First-principles data

Formula & Symmetry & Case & Functional & Remark & Result \\
\hline
PtSi & Pnma, #62 & MnP-type structure, axes b < a < c, in shear on (101) along [010], other stresses relaxed & r2SCAN & in r2SCAN the structure is unstable, or nearly so, even before it's strained & volumetric strain at a shear strain of 1.4% 0.0 %; volumetric strain at a shear strain of 3.5% 0.1 %; volumetric strain at a shear strain of 7% 0.4 %; volumetric strain at a shear strain of 10.5% 0.9 %; volumetric strain at a shear strain of 12.2% 1.3 %; volumetric strain at a shear strain of 14% 1.8 % \\
Ge & - & Si substitutional next to a Ga substitutional, at the measured lattice, charge -1, C3v symmetry, local vibrational mode: the 2nd highest of 2, 2-fold degenerate & HSE06 & - & harmonic frequency calculated in the 64-atom host supercell with one k-point 393 1/cm \\
the gas-phase ligand exchange SnH2Cl2 + BH3 → SnH3Cl + BH2Cl & - & - & r2SCAN-D4//ωB97X-D3(BJ) & not checked against measurements & enthalpy barrier at 298 K with respect to the free reactants on the singlet potential energy surface -14.6 kJ mol⁻¹ \\
gaseous Hf(CF3)(NMe2)3⁺ & - & doublet, rearranged, cation of: tris(dimethylamido)(trifluoromethyl)hafnium & ωB97X-D3(BJ) & - & zero-point energy 7.088 eV \\
MgO & - & substitutional Li impurity at the Mg site next to a substitutional Ga impurity at the Mg site, charge +1, spin 1/2, about Cs symmetry, nucleus: O with 5 Mg at 2.14 to 2.22 Å and 1 Li at 2.31 Å, with the most spin & r2SCAN on HSE06 geometries & HSE06, which gave the structure, may spread the hole too far; in a test radical the isotropic part was over 25% off the all-electron value & a$_{iso}$(¹⁷O) -52.6 MHz; electron–nuclear dipolar coupling constant T for ¹⁷O (A∥ = A$_{iso}$ + 2T) -67.8 MHz \\
atomic Cl adsorbed on Si-terminated NbSi2(10-12) precovered with 6.5 Br per nm² & - & 1.53 nm² cell & rev-vdW-DF2 & the surface itself rearranges & net QTAIM charge on the adsorbate -0.72 e; work function shift upon adsorption 0.16 eV; highest harmonic vibrational frequency of the adsorbate 297 1/cm \\
Ir(acac)(CO)$_{2}$(ads) → Ir(acac)(CO)(ads) + CO(ads) on Ir(111) at a precoverage of 11.2 Al nm⁻² & - & 1.61 nm² cell, acac: acetylacetonate & harmonic transition-state theory on optB88-vdW//rev-vdW-DF2 & the same calculation in rev-vdW-DF2 missed its lab check on clean surfaces' barriers; the surface itself rearranges; a bond is so stretched that an adsorbate may be little more than its pieces; the layer rearranges into a higher form than its reference, and a lower one may exist; it may split as it lands; the search may have missed a lower arrangement of the layer; a lower path, on which other bonds change too, may exist; DFT didn't follow the whole path; may be too fast, as any rise to the separated fragments isn't counted & log10 of the forward rate constant in s⁻¹ at 200 °C 5.7; log10 of the forward rate constant in s⁻¹ at 300 °C 6.9; log10 of the forward rate constant in s⁻¹ at 400 °C 7.9 \\
Si$_{3}$N$_{4}$ on polar GaN surfaces & - & N atom (bonded to 4 Ga at 1.93 to 1.98 Å; 3.1 Å from the defect's centre; 6.0 Å into the GaN from the interface at the N face (000-1) of GaN) at an N vacancy (charge +1; 6.0 Å into the GaN from the interface at the N face (000-1) of GaN) in a stack & HSE06 ΔSCF & atoms' shifts narrowly missed their lab check; one small model of the interface & N 1s core-level shift (CLS) referenced to the same atom in the defect-free cell 0.44 eV \\
GaN & - & N vacancy next to a substitutional S impurity at the N site, in its lowest form at each charge & DD-r2SCAN & not checked against measurements & minimum principal component of the elastic dipole tensor, charge state +1, Fermi level at the valence band maximum (positive for expansion) 9.7 eV; median eigenvalue of P$_{ij}$ for q = +1 and E$_{F}$ = E$_{v}$ (positive = lattice expansion) 12.2 eV; largest eigenvalue of the defect force-dipole tensor at charge +1, with the Fermi level at the valence band edge (positive when the defect expands the lattice) 20.4 eV \\
diffusion of the Si vacancy along the coincidence interface of tetragonal MoSi2(110) with Ru(0001) & - & matched at 7:19 surface cells, rotated by 4.2°, Ru strained by 1.6% and 1.3% & r2SCAN & this method missed its lab check; an idealized interface & migration barrier in the easiest direction minus the bulk's, plus the segregation energy -0.30 eV \\
non-crystalline In-Zn oxide of metal composition In:Zn = 1:1 & - & H atom (of a hydroxyl; nearest O at 0.974 and 2.02 Å; its O has Zn at 2.04 Å (which has 4 O), Zn at 2.11 Å (5 O), Zn at 2.14 Å (4 O)) at interstitial H (charge -1; as a hydroxyl; nearest metals Zn at 2.4 Å, Zn at 2.5 Å, Zn at 2.6 Å, Zn at 2.8 Å and In at 3.3 Å) & r2SCAN & such values missed their lab check, which had only other elements; a learned potential made the glass; it may ionize in a larger cell; metals trap two of the electrons, and in HSE06 such forms are almost never as stable as charge +1 & ²H C_Q 0.271 MHz; quadrupolar asymmetry 0.04 \\
elementary step CHCN* → CHC* + N* on the Al/Cu-terminated θ-CuAl$_{2}$(101) surface & - & - & harmonic transition-state theory on optB88-vdW//rev-vdW-DF2 & the same calculation in rev-vdW-DF2 missed its lab check on barriers; the surface itself rearranges & log10 of the forward rate constant in s⁻¹ at 200 °C 1.8; log10 of the forward rate constant in s⁻¹ at 300 °C 3.7; log10 of the forward rate constant in s⁻¹ at 400 °C 5.1; common logarithm of the rate constant of the back reaction in s⁻¹ per site, at 300 °C and unit coverages 2.3 \\